Crystal & Space group & System & Theory & Result \\
\hline
Rb$_3$VCO$_8$ & Cm & - & PBEsol & calculated minimum vertical band gap 2.406 eV \\
Ba$_4$NiSbO$_8$ & Cmmm & - & SevenNet-0 (machine-learned potential) & mean atomic volume 16.5 Å^3/atom \\
YGe$_3$ & Cmcm & (100) plane strained biaxially by -1% & r2SCAN & DOS within ~0.2 eV of E$_F$ 0.298 states/eV per atom; strain energy per atom 2.123 meV per atom; mean biaxial stress (tension positive) -1.712 GPa \\
Mg$_2$NF & Fd$\bar{3}$m & - & HSE06 & calculated band gap 2.16 eV \\